DFT results

Ni2CuIn2 [P-3m1, no. 164], under biaxial strain of -3% in the (0001) plane by DFT-r2SCAN → DOS within ~0.2 eV of EF 0.554 states/eV per atom, ΔE vs. the undeformed cell 19.08 meV/atom, average of the two in-plane principal stresses (tension taken as positive) -6.073 GPa
ordered In0.75Al0.25As [P2/m, no. 10], with the lattice vectors of In3AlSb4 by SCAN+rVV10 (remark: doubtful: a control may not isolate what it is meant to, or may not be quite as described) → DOS within ~0.2 eV of EF 0.436 states/eV per atom
Zr2TaS5Te [Cm] by vdW-DF2 (remark: doubtful) → DOS within ~0.2 eV of EF 0.434 states/eV per atom
ordered ZrW0.5Mo0.5 [P4mm, no. 99] by WC → DOS within ~0.2 eV of EF 1.007 states/eV per atom, average vF 3.773 10⁵ m/s
PbCdSTe [I-4m2, no. 119] by DFT-r2SCAN → DOS within ~0.2 eV of EF 0.052 states/eV per atom
CoAg7 [Fm-3m, no. 225] by MS1 (remark: not the ground state) → DOS within ~0.2 eV of EF 1.144 states/eV per atom, spin polarisation in the vicinity of the Fermi level -75.10 %, highest spin moment of any atom 1.989 μB
Ti2TaVN2 [P4mm, no. 99] by DFT (LDA) → DOS within ~0.2 eV of EF 0.477 states/eV per atom
NiFe3O6 [Cmmm, no. 65], uniaxial ε_[001] = -4.5%, ε⊥ = 0 by AM05 → DOS within ~0.2 eV of EF 0.814 states/eV per atom, spin polarisation in the vicinity of the Fermi level 1.31 %, highest spin moment of any atom 2.805 μB